{"formula": "amorphous HfO2 film on amorphous SiO2", "case": "Si atom (bonded to 4 O at 1.57 to 1.64 Å; bonded to the added O; 0.3 Å into the amorphous SiO2 from the interface) at interstitial O (charge -2; 1.1 Å into the amorphous HfO2 from the interface) in a stack", "xc": "r2SCAN ΔSCF on HSE06 geometries", "remark": "atoms' shifts narrowly missed their lab check; one small model of the interface; the frozen core made Si's shifts 12% too large in test molecules", "Si 2p core-level shift relative to the same atom in the defect-free structure [eV]": -1.49}
{"formula": "SiO2 on 4H-SiC(0001) and (000-1)", "case": "Si atom (bonded to 3 C at 1.77 to 1.80 Å; 2.9 Å from the defect's centre; 1.3 Å into the 4H-SiC from the interface at the Si face (0001) of 4H-SiC) at interstitial H (charge +1; 1.1 Å into the amorphous SiO2 from the interface at the Si face (0001) of 4H-SiC) in a stack", "xc": "HSE06 ΔSCF", "remark": "atoms' shifts narrowly missed their lab check; one small model of the interface; the frozen core made Si's shifts 12% too large in test molecules", "shift in the silicon 2p core-electron binding energy from its mean inside the pristine 4H-SiC [eV]": 1.13}
{"formula": "HfO2/SiO2 on strained Si0.75Ge0.25(001) with the in-plane lattice constant of Si", "case": "Si atom (bonded to 3 Si at 2.36 to 2.38 Å and 1 Ge at 2.42 Å; 5.6 Å from the defect's centre; 1.7 Å into the Si0.75Ge0.25 from the Si0.75Ge0.25/SiO2 interface at the channel's upper face) at interstitial H (charge 0; spin moment 1 μB; 1.4 Å into the amorphous SiO2 from the Si0.75Ge0.25/SiO2 interface at the channel's upper face) in a stack", "xc": "r2SCAN ΔSCF on HSE06 geometries", "remark": "atoms' shifts narrowly missed their lab check; one small model of the interface; the alloy is an ordered stand-in; the mean of any spin-split line; the frozen core made Si's shifts 12% too large in test molecules", "Si 2p core-level shift relative to the same atom in the defect-free structure [eV]": -0.01}
{"formula": "SiO2 over Si3N4", "case": "Si atom (bonded to 3 N at 1.70 to 1.71 Å and 1 Sb at 2.62 Å; bonded to the added Sb; 4.7 Å into the amorphous Si3N4 from the other interface) at a Si dangling bond (backed by three N) with Sb in place of the Si (charge -2; 6.5 Å into the amorphous Si3N4 from the interface) in a stack", "xc": "r2SCAN ΔSCF on HSE06 geometries", "remark": "atoms' shifts narrowly missed their lab check; one small model of the interface; the defect has rebonded away from its first site; the frozen core made Si's shifts 12% too large in test molecules", "Si 2p core-level shift relative to the same atom in the defect-free structure [eV]": -2.45}
{"formula": "4H-SiC", "case": "defect pair of an O substitutional on C and a H interstitial defect, 4H polytype, charge -1, on the C site with 4 Si at 1.89 Å, atom: Si with 1 H at 1.63 Å, 1 O at 1.70 Å and 3 C at 1.86 to 1.94 Å, 1.6 Å from the defect", "xc": "HSE06 ΔSCF on r2SCAN geometries", "remark": "such values missed their lab check; the frozen core may make Si's shifts 10 to 20% too large", "Si 2p BE shift referenced to the same crystallographic site in the pristine host [eV]": 0.03, "Si 2p BE shift referenced to the mean over Si sites in the pristine host [eV]": 0.05}
{"formula": "commensurately grown Si0.5Ge0.5 on the (001) surface of silicon", "case": "Si atom (bonded to 3 Si at 2.35 to 2.49 Å; 2.1 Å from the defect's centre; 0.6 Å into the Si from the interface) at a Si vacancy (charge 0; 2.0 Å into the Si from the interface) in a stack", "xc": "HSE06 ΔSCF", "remark": "atoms' shifts narrowly missed their lab check; one small model of the interface; the frozen core made Si's shifts 12% too large in test molecules; includes this model's interface dipole", "Si 2p BE shift (reference: mean line position inside defect-free Si0.5Ge0.5) [eV]": -0.08}
{"formula": "SiO2 on (001)-oriented Si", "case": "Si atom (bonded to 1 O at 1.68 Å and 3 Si at 2.34 to 2.35 Å; 2.0 Å from the defect's centre; 0.7 Å into the Si from the interface) at a regular Si-Si bond with added H (charge +1; 0.1 Å into the Si from the interface) in a stack", "xc": "HSE06 ΔSCF", "remark": "atoms' shifts narrowly missed their lab check; one small model of the interface; the passivant doesn't stay bonded at the defect; the named bond stays whole, and another breaks; the frozen core made Si's shifts 12% too large in test molecules", "Si 2p core-level shift relative to the same atom in the defect-free structure [eV]": 0.45}
{"formula": "SiO2 on the polar faces of GaN", "case": "Si atom (bonded to 2 O at 1.57 to 1.67 Å, 1 N at 1.80 Å and 1 Si at 2.37 Å; 1.5 Å from the defect's centre; 1.0 Å into the amorphous SiO2 from the interface at the N face (000-1) of GaN) at an O vacancy (charge 0; 1.3 Å into the amorphous SiO2 from the interface at the N face (000-1) of GaN) in a stack", "xc": "PBEsol ΔSCF on HSE06 geometries", "remark": "atoms' shifts narrowly missed their lab check; one small model of the interface; the frozen core made Si's shifts 12% too large in test molecules", "Si 2p core-level shift relative to the same atom in the defect-free structure [eV]": -0.76, "initial-state contribution to the Si 2p core-level shift relative to the same atom without the defect [eV]": -0.35, "final-state contribution to the Si 2p core-level shift relative to the same atom without the defect [eV]": -0.41}
{"formula": "SiO2 on Si0.75Ge0.25(001) strained to Si", "case": "Si atom (bonded to 3 Si at 2.32 to 2.36 Å and 1 Ge at 2.39 Å; 3.8 Å from the defect's centre; 7.8 Å into the Si0.75Ge0.25 from the interface) at a Ge vacancy (charge -1; spin moment 1 μB; 7.7 Å into the Si0.75Ge0.25 from the interface) in a stack", "xc": "r2SCAN ΔSCF on HSE06 geometries", "remark": "atoms' shifts narrowly missed their lab check; one small model of the interface; the alloy is an ordered stand-in; the mean of any spin-split line; the frozen core made Si's shifts 12% too large in test molecules", "Si 2p BE shift (reference: mean line position inside defect-free Si0.75Ge0.25) [eV]": -0.58}
{"formula": "HfO2/SiO2 on a (001)-oriented silicon substrate", "case": "Si atom (bonded to 1 H at 1.49 Å, 2 O at 1.63 Å and 1 Si at 2.44 Å; bonded to the added H; 0.5 Å into the amorphous SiO2 from the Si/SiO2 interface at the channel's upper face) at interstitial H (charge 0; spin moment 1 μB; 1.4 Å into the amorphous SiO2 from the Si/SiO2 interface at the channel's upper face) in a stack", "xc": "HSE06 ΔSCF", "remark": "atoms' shifts narrowly missed their lab check; one small model of the interface; the mean of any spin-split line; the frozen core made Si's shifts 12% too large in test molecules", "Si 2p core-level shift relative to the same atom in the defect-free structure [eV]": 0.14}
{"formula": "amorphous SiO2 with an orthorhombic Hf0.5Zr0.5O2(100) overlayer", "case": "Si atom (bonded to 3 O at 1.74 to 1.93 Å; 3.2 Å from the defect's centre; 1.1 Å into the amorphous SiO2 from the interface) at an O vacancy with 2 La in place of Hf and Zr beside it (charge -2; 0.8 Å into the orthorhombic Hf0.5Zr0.5O2 from the interface) in a stack", "xc": "r2SCAN ΔSCF on HSE06 geometries", "remark": "atoms' shifts narrowly missed their lab check; one small model of the interface; the alloy is an ordered stand-in; the frozen core made Si's shifts 12% too large in test molecules", "Si 2p binding energy shift relative to the average inside the defect-free amorphous SiO2 [eV]": -2.50}